{"compound": "VTaSi4", "space_group": "No. 3", "method": "r2SCAN meta-GGA", "remark": "metallic, and in good metals electrons carry most of the heat", "B/G": 1.22, "longitudinal sound velocity [km s⁻¹]": 7.52, "shear wave velocity [km s⁻¹]": 4.71, "vm [km s⁻¹]": 5.19, "Debye temperature (ΘD) [K]": 648, "minimum lattice thermal conductivity [W/m-K]": 1.7}
{"compound": "AlCoMnV", "space_group": "No. 99", "method": "r2SCAN meta-GGA", "V magnetic moment [μ_B]": 0.26, "Mn magnetic moment [μ_B]": -0.73, "Co magnetic moment [μ_B]": 0.79}
{"compound": "CuK6Si2O8", "space_group": "No. 2", "method": "r2SCAN meta-GGA", "elastic stiffness constant C45 [GPa]": -4.0, "elastic stiffness constant C46 [GPa]": -4.2, "elastic stiffness constant C56 [GPa]": -2.4}
{"compound": "Sr3La3Au4", "space_group": "Amm2", "method": "r2SCAN meta-GGA", "mean Bader charge on strontium atoms [e]": 1.04, "mean Bader charge on lanthanum atoms [e]": 1.30, "mean Bader charge on gold atoms [e]": -1.76}
{"compound": "BiSnInAu2", "space_group": "No. 12", "method": "r2SCAN+rVV10", "ρλ along the worst axis [×10⁻¹⁶ Ω m²]": 20.8}
{"compound": "Pt3Pd2Mn3", "space_group": "No. 65", "method": "r2SCAN meta-GGA", "mean Bader charge on manganese atoms [e]": 0.96, "mean Bader charge on palladium atoms [e]": -0.34, "mean Bader charge on platinum atoms [e]": -0.73}
{"compound": "Pt4Sc5Si6", "space_group": "No. 71", "method": "r2SCAN meta-GGA", "unscreened Drude plasma energy [eV]": 2.28, "minimum unscreened plasma energy over polarizations [eV]": 1.42, "lowest volume plasmon energy Ep [eV]": 18.24, "solar energy absorption of an opaque layer [%]": 51, "visible light transmittance of a 10 nm film [%]": 23, "width of the hyperbolic region [eV]": 0.00}
{"compound": "AuRuLa2", "space_group": "No. 38", "method": "r2SCAN meta-GGA", "ρλ along the worst axis [×10⁻¹⁶ Ω m²]": 22.0}
{"compound": "MoZnF6", "space_group": "No. 163", "method": "r2SCAN+U shifted to the HSE06 gap", "static refractive index n(0)": 1.63, "ε∞": 2.64, "n at 589 nm": 1.65, "Δn (long-wavelength limit)": 0.025, "birefringence (λ = 589 nm)": 0.027, "E_onset (direct absorption, α = 1/μm) [eV]": 4.45}
{"compound": "AlTl2LiCl6", "space_group": "No. 225", "method": "r2SCAN meta-GGA", "electron effective mass [m₀]": 0.44}
{"compound": "Pd4SrO8", "space_group": "No. 166", "method": "r2SCAN meta-GGA", "Pd–O nearest-neighbor distance [angstrom]": 2.02, "Sr–O nearest-neighbor distance [angstrom]": 2.54}
{"compound": "Al7Ag2Zr3", "space_group": "No. 166", "method": "r2SCAN meta-GGA", "4d-projected local density of states at the Fermi level per eV per zirconium atom": 0.82, "4d-projected local density of states at the Fermi level per eV per silver atom": 0.056, "3p-projected local density of states at the Fermi level per eV per aluminum atom": 0.095}
{"compound": "AuSbO3", "space_group": "No. 12", "method": "r2SCAN meta-GGA", "B/G": 2.80, "longitudinal sound velocity [km s⁻¹]": 3.81, "shear wave velocity [km s⁻¹]": 1.87, "vm [km s⁻¹]": 2.10, "Debye temperature (ΘD) [K]": 251, "minimum lattice thermal conductivity [W/m-K]": 0.68}
{"compound": "PaTlNaCl6", "space_group": "No. 163", "method": "r2SCAN+rVV10", "average Bader volume of Na [Å³]": 9.1, "average Bader volume of Tl [Å³]": 32.7, "average Bader volume of Pa [Å³]": 19.7, "average Bader volume of Cl [Å³]": 35.8}
{"compound": "Cd2Eu", "space_group": "No. 74", "system": "europium-151 Mössbauer spectra", "method": "r2SCAN meta-GGA", "Eu isomer shift δ (vs. EuF3) [mm/s]": -9.0, "quadrupole coupling eQV_zz at the Eu site [mm/s]": 2.74, "europium electric field gradient (Vzz) [×10²¹ V/m²]": 2.18, "quadrupole asymmetry parameter for europium": 0.30}
{"compound": "Ni4TiHf2Ge4", "space_group": "No. 71", "method": "r2SCAN meta-GGA", "small-sphere absorption in water over the 400–700 nm range [μm²/μm³]": 14, "small-sphere absorption in water over the 700–1350 nm range [μm²/μm³]": 4.7}
{"compound": "CuAgRb2Br4Cl2", "space_group": "No. 139", "method": "r2SCAN+U+rVV10", "volume [A^3/atom]": 27}
{"compound": "GaSc2YO", "space_group": "No. 123", "method": "r2SCAN meta-GGA", "imaginary part of the interband dielectric function at 3 eV": 10, "imaginary part of the interband dielectric function at 5 eV": 6.5}
{"compound": "Ba2HOBr", "space_group": "No. 156", "method": "HSE06 hybrid DFT", "calculated direct band gap [eV]": 4.71, "bandgap calculated with spin–orbit coupling (SOC) [eV]": 4.65}
{"compound": "AgTl2RbBr4", "space_group": "No. 63", "method": "r2SCAN+rVV10", "mean Bader charge on rubidium atoms [e]": 0.85, "mean Bader charge on thallium atoms [e]": 0.67, "mean Bader charge on silver atoms [e]": 0.45, "mean Bader charge on bromine atoms [e]": -0.66}
{"compound": "BaRh4Ge6", "space_group": "I-42m", "method": "r2SCAN meta-GGA", "barium electric field gradient (Vzz) [×10²¹ V/m²]": 13.0, "quadrupole asymmetry parameter for barium": 0.00, "magnitude of the Ba quadrupole coupling constant [MHz]": 74.4, "highest ν_NQR(Ba) [MHz]": 37.2, "rhodium electric field gradient (Vzz) [×10²¹ V/m²]": 6.01, "quadrupole asymmetry parameter for rhodium": 0.50}
{"compound": "GaIrTi6", "space_group": "No. 200", "method": "r2SCAN meta-GGA", "titanium electric field gradient (Vzz) [×10²¹ V/m²]": -4.59, "quadrupole asymmetry parameter for titanium": 0.96, "magnitude of the Ti quadrupole coupling constant [MHz]": 27.4, "highest ν_NQR(Ti) [MHz]": 5.29, "iridium electric field gradient (Vzz) [×10²¹ V/m²]": 0.00, "gallium electric field gradient (Vzz) [×10²¹ V/m²]": 0.00}
{"compound": "AuCu4Pt", "space_group": "No. 71", "method": "r2SCAN meta-GGA", "imaginary part of the interband dielectric function at 3 eV": 9.7, "imaginary part of the interband dielectric function at 5 eV": 4.5}
{"compound": "BaIn2Si2", "space_group": "Cmcm", "method": "r2SCAN meta-GGA", "imaginary part of the interband dielectric function at 0.5 eV": 12, "imaginary part of the interband dielectric function at 0.75 eV": 10, "imaginary part of the interband dielectric function at 1 eV": 9.3, "imaginary part of the interband dielectric function at 1.25 eV": 10, "imaginary part of the interband dielectric function at 1.5 eV": 14, "imaginary part of the interband dielectric function at 2 eV": 22}